Simulation summary

compound; symmetry; case; functional; remark; result
reduced-density amorphous InGaZnO₄ (ρ = 5.24 g cm⁻³); -; "O atom (bonded to 1 In, 1 Ga and 1 Zn; 3.97 Å from the defect) at an O vacancy (charge +2; the missing O was bonded to 1 In, 1 Ga and 1 Zn; nearest metals In at 2.2 Å, Zn at 2.7 Å, Ga at 2.8 Å, Zn at 3.0 Å and Zn at 3.2 Å)"; HSE06 on r2SCAN geometries; "such values missed their lab check; a learned potential made the glass"; oxygen-17 quadrupolar coupling C_Q 4.07 MHz
As_W defect 4.6 Å below the W(100) surface; -; -; rev-vdW-DF2; this method missed its lab check on pure metals; E_form(As_W) with respect to AsH₃(g) − 3/2 H₂(g) and solid W 1.26 eV
alpha-cristobalite SiO₂ (101) surface, single silanol coverage 4.9 /nm²; -; "reaction O-SiMe3* + AlMe2(OiPr) → O-AlMe(OiPr)* + SiMe4 (inhibitor's displacement; following O-H* + SiMe3(NMe2) → O-SiMe3* + HNMe2; the grafted Si is bonded to one O of the surface), lateral cell area of 1.63 nm²"; r2SCAN+rVV10; -; "Bader partial charge of the reacting oxygen atom at the transition state -1.68 e; Bader partial charge of the reacting silicon atom at the transition state 2.80 e; Bader partial charge of the reacting aluminum atom at the transition state 2.48 e; Bader partial charge of the reacting carbon atom at the transition state -0.73 e"
V3GeN; Cmcm; r2SCAN structure, axes a < c < b; r2SCAN + Boltzmann transport with a constant relaxation time; "this method missed its lab check on Hall coefficients for a constant mean free path; a lower, magnetic state may exist; a component's sign depends on the scattering that is assumed"; "ordinary Hall coefficient R0 at 295 K in a weak field parallel to a (negative for electron-like carriers) -1.13 ×10⁻¹⁰ m³/C; low-field Hall coefficient R0 for H ∥ b at T = 295 K -1.46 ×10⁻¹⁰ m³/C; 295 K low-field ordinary Hall coefficient (B along c, electrons negative, holes positive) -4.81 ×10⁻¹⁰ m³/C; ordinary RH at 295 K (low-field limit, directional average, negative if electron-like) -2.47 ×10⁻¹⁰ m³/C"
Lu5Pt3; P63/mcm; r2SCAN structure; LAK + Boltzmann transport with a constant mean free path; not checked against measurements; "orbital MR (B ⊥ I, Bλ = 100 T nm, three-axis average) 2.6 %; orbital MR (B ⊥ I, Bλ = 1000 T nm, three-axis average) 68 %; orbital LMR at B × MFP = 100 T nm (mean of three axes) 1.2 %; orbital LMR at B × MFP = 1000 T nm (mean of three axes) 28 %"
the aqueous oxidation of the Si-Si bond of SiF2-Si on an edge of a ten-atom cage cut from silicon and capped with H, as on a (100) face (a cluster model of silicon) by HO2⁻; -; 3 further explicit waters, etchant at 1 mol/L, multistep oxidation; PBE0-D3(BJ)/SMD//B3LYP-D4; "this method missed its lab check; no saddle was found, so a constrained structure stands in for it"; activation free energy from the separated reactants to the first transition state (Si–O bond formation) at 25 °C 35.0 kJ mol⁻¹
H-terminated Si(110) (apart from the reaction site); -; band of the antisymmetric deformation of SiH3 bonded to Ge (2 modes per cell) at the reacting site after the step SiH4(g) → SiH3* + H* (at two bonded surface atoms (bare Ge and bare Ge)), A_cell = 1.3 nm²; DFT (PBEsol); "not checked against measurements; the product may have lower forms; rough, from few k-points"; IR band intensity per simulation cell (sum over both field directions parallel to the surface) 160 km/mol
InAl₇N₈; Cm; Mg_Al defect, ordered compound, not a random alloy, Wyckoff site 2a, 4 × N at d_avg = 1.91 Å; hybrid DFT (HSE06); "a lower state may be missing; a further charge may be stable; not checked against measurements"; "highest thermodynamically stable charge state 0.00 e; lower limit of the stable charge states -1 e"
the reaction CH3N* → CH3* + N* on Co/Si-terminated CoSi2(110); -; -; rev-vdW-DF2; this method missed its lab check; activation barrier relative to the adsorbed reactant 2.34 eV
surface step CH₃OH* + F* → CH₃O* + HF* on the (321) face of molybdenum; -; -; optB88-vdW//rev-vdW-DF2; not checked against measurements; energy of reaction with all species adsorbed separately 0.42 eV
Ir(EtCp)(cod) adsorbed on Al/Ir-terminated IrAl(110) precovered with 4.5 Al per nm²; -; 1.79 nm² cell, cod: 1,5-cyclooctadiene; r2SCAN+rVV10//rev-vdW-DF2; "the same calculation in rev-vdW-DF2 missed its lab check on clean surfaces; it binds differently on the clean surface"; change in E_ads with respect to the pristine surface (positive = less strongly bound) -1.99 eV
bare ruthenium(0001); -; full inhibitor layer of methanesulfonic acid (bound by MeSO3H → CH3SO3* + ½ H2), grafting density 5.7 molecules/nm², 1.57 nm² simulation cell; rev-vdW-DF2//r2SCAN+rVV10; r2SCAN+rVV10 missed its lab check on layers' densities and losses; "mean ΔE_rxn per molecule -1.69 eV; reaction energy for refilling the vacancy left by the most weakly bound molecule -0.95 eV"
HfZrO₄; Pc; Hᵢ–Hᵢ, ordered alloy, lowest-energy configuration for each charge state; DD-r2SCAN; not checked against measurements; "minimum principal component of the elastic dipole tensor for q = 0 (positive = expansive) 6.3 eV; P2 (q = 0), elastic dipole tensor eigenvalue with P1 ≤ P2 ≤ P3 (positive for expansion) 6.7 eV; highest principal component of the elastic dipole tensor, P_max (charge state 0, positive for expansion of the host) 9.3 eV"
monoclinic Hf₀.₅Zr₀.₅O₂, space group P21/c, doped with cobalt (6.25% of cation sites) and containing 3.12% compensating oxygen vacancies; -; zero external stress, random alloy modelled by one Hf₁₅Zr₁₅Co₂O₆₂ SQS; HSE06 on r2SCAN+rVV10 geometries; not checked against measurements; "highest occupied electronic level measured from that of the polar Pca2_1 structure, with energies lined up at the anions -0.27 eV; ΔE_CBM vs polar Pca21 phase (anion alignment) 0.02 eV"
α-GaN; -; Vac_N–Hᵢ, charge 0, atom: Ga with 3 N at 1.97 to 2.06 Å and 1 Ga at 2.70 Å, 1.8 Å from the defect; DFT (r2SCAN); the vacancy's electrons may be shared out unevenly; "Ga Bader charge q (ground state) 1.07 e; Bader charge difference Δq of Ga (defective minus pristine crystal) -0.54 e"
amorphous In-Ga oxide (In:Ga = 1:1); -; "O atom (bonded to 3 In and 1 Ga; 3.61 Å from the defect) at interstitial H (charge +1; as a hydroxyl; nearest metals Ga at 2.4 Å, In at 2.6 Å, In at 2.6 Å, In at 2.9 Å and In at 3.2 Å)"; DFT (r2SCAN); "such values missed their lab check; a learned potential made the glass"; "oxygen-17 quadrupolar coupling C_Q 1.65 MHz; ηQ 0.78"
the gas-phase ion-pair formation e⁻ + Ge(NH2)4 → Ge(NH2)3⁺ + NH2⁻ + e⁻; -; -; B2GP-PLYP-D3(BJ)//ωB97X-D3(BJ); not checked against measurements; thermochemical threshold at 0 K 9.13 eV
loss of one H atom from adsorbed CH₂CC to the Rh(211) surface, leaving CHCC* and H*; -; -; rev-vdW-DF2; this method missed its lab check; activation barrier relative to the adsorbed reactant 0.96 eV
β-LiAl; -; -; DFT (r2SCAN); not checked against measurements; (ħω_p)² 6.48 eV²
aqueous cleavage of the B-O bond of B(OH)2-OSi(OH)3 (a cluster model of borosilicate glass) by water (helped by NH4⁺); -; 3 added explicit waters, c(etchant) = 1 mol/L, along the associative path; LC-ωPBE-D3(BJ)/SMD//B3LYP-D4; this method missed its lab check; "G(reactant complex) − G(separated reactants) at 25 °C 21.2 kJ mol⁻¹; activation free energy from the separated reactants to the first transition state (B–O bond formation) at 25 °C 50.4 kJ mol⁻¹; free-energy difference at 25 °C (first intermediate, an adduct, minus separated reactants) 39.9 kJ mol⁻¹; second-intermediate free energy referenced to the free reactants (adduct, 25 °C) 52.1 kJ mol⁻¹; TS3 free energy vs. free reactants (H transfer with B-O bond rupture, 25 °C) 61.0 kJ mol⁻¹; product-complex free energy at 25 °C, referenced to the free reactants 23.3 kJ mol⁻¹"
La3Ni2B2N3; I4/mmm; r2SCAN structure; hybrid DFT (HSE06); -; "ρλ along the a axis at constant λ 11.7 ×10⁻¹⁶ Ω m²; c-axis ρ₀λ figure of merit in the constant-mean-free-path approximation 38.1 ×10⁻¹⁶ Ω m²; ρλ product (constant mean free path, from the direction-averaged conductivity) 15.2 ×10⁻¹⁶ Ω m²"
surface reaction TaNBr₃(ads) → TaBr₃(ads) + N(ads) on ε-TaN(10-11) with N termination; -; -; harmonic transition-state theory on optB88-vdW//rev-vdW-DF2; "the same calculation in rev-vdW-DF2 missed its lab check on barriers; the saddle has no imaginary mode on a rigid slab; the barrier may be too low, as DFT didn't follow the whole path"; "log10(k1/s⁻¹), forward step, T = 200 °C -5.3; log10(k1/s⁻¹), forward step, T = 300 °C -2.1; log10(k1/s⁻¹), forward step, T = 400 °C 0.1; log10 of the backward rate constant in site⁻¹ s⁻¹ at 300 °C and unit coverages 5.7"
atomic O adsorbed on bare C54-TiSi2(001); -; 0.64/nm² coverage; rev-vdW-DF2; "the thin slab distorts; the surface is metastable, as it has a lower form"; min. d(O–Ti), adsorbate O to surface Ti 1.88 Å
Si₂CN₄; Aea2; Bᵢ defect; DD-RSH-CAM; -; "B–N nearest-neighbour bond length for charge +3 1.44 Å; B–N nearest-neighbour bond length for charge +1 1.31 Å; B–N nearest-neighbour bond length for charge 0 1.34 Å; B–N nearest-neighbour bond length for charge -1 1.46 Å; B–N nearest-neighbour bond length for charge -2 1.47 Å; B–C nearest-neighbour bond length for charge -3 1.57 Å"
V_Zn + 2H complex near the amorphous HfO₂/amorphous InGaZn₄O₇ interface; -; in the amorphous InGaZn₄O₇, 2.2 Å away from interface 1; DFT (r2SCAN); "one site in one model; the passivant doesn't stay bonded at the defect; the defect moves or rebonds away from this site; this method missed its lab check"; "O–H bond length in charge state +3 0.980 Å; harmonic ν(O-H) at charge state +3 3491 cm⁻¹; anharmonic ν̃(O–H) stretch, charge state +3 3271 cm⁻¹; harmonic O-D stretch wavenumber at charge state +3 2542 cm⁻¹; O-D local vibrational mode (LVM) frequency with anharmonic correction, charge state +3 2425 cm⁻¹"
single Ru atom on unsupported monolayer hexagonal BN with a one-ring, six-atom pore; -; -; r2SCAN+rVV10; "not checked against measurements; the atom falls into the opening, which then holds it; leaving the opening costs more"; permeation barrier across the sheet, referenced to the landing site 0.00 eV
amorphous In-Ga-Zn oxide (In:Ga:Zn = 3:1:2); -; "O atom (bonded to 2 In and 1 Ga; 3.11 Å from the defect) at interstitial H (charge -1; as a hydroxyl; nearest metals In at 2.3 Å, In at 2.4 Å, In at 2.4 Å, In at 2.8 Å and In at 2.9 Å)"; DFT (r2SCAN); "such values missed their lab check; a learned potential made the glass; it may ionize in a larger cell; metals trap two of the electrons, and in HSE06 such forms are almost never as stable as charge +1"; "oxygen-17 quadrupolar coupling C_Q 5.46 MHz; ηQ 0.14"
SiH2(NHtBu)2 adsorbed on bare Ge(100), with buckled dimers (p(2×2)); -; coverage 0.39 per nm², intact; r2SCAN+rVV10; -; "Bader charge on the adsorbate (net, positive for electron loss) 0.09 e; adsorption-induced vacuum level shift -0.69 eV"
gaseous SiHF3; -; name: trifluorosilane; ωB97M-V//ωB97X-D3(BJ); "not checked against measurements; the ion is at best metastable"; E(neutral) − E(anion) at the anion's equilibrium geometry 1.72 eV
a-In-Zn-O (cation ratio In:Zn = 1:2); -; "In atom (neighbours O at 2.11, 2.15, 2.17, 2.19 and 2.20 Å; H at 2.39 Å; nearest metal In at 3.28 Å; 2.39 Å from the defect) at interstitial H (charge 0; as H on metal; nearest metals Zn at 1.7 Å, In at 2.4 Å, Zn at 2.8 Å, In at 2.9 Å and Zn at 3.1 Å)"; HSE06 on r2SCAN geometries; "a learned potential made the glass; the structure isn't a minimum in HSE06; this form is never the stable one in HSE06"; "site-projected s spin magnetisation (PAW sphere) -0.004 electrons; p-orbital spin population in the atom's PAW sphere 0.000 electrons; d component of the site-projected spin magnetisation (PAW sphere) 0.006 electrons"
AlBr⁺ formation from gas-phase AlBr₂ (e⁻ + AlBr₂ → AlBr⁺ + Br + 2e⁻); -; -; r2SCAN-D4//ωB97X-D3(BJ); not checked against measurements; thermochemical threshold at 0 K 11.52 eV
solution-phase reaction NH₃ + SiF(OH)₂(OSiH₃) → SiF(OH)₂(NH₂) + SiH₃(OH) (solvent: water); -; un-ionized molecules at 1 M in pure water, without explicit solvation; LC-ωPBE-D3(BJ)/SMD//B3LYP-D4; checked against only a few measurements; Gibbs free energy of reaction at 25 °C 42.0 kJ mol⁻¹